First-principles data

Cd3Ni4O8 [R-3m]
functional: DFT (r2SCAN)
magnetization M: 0.00 μB/atom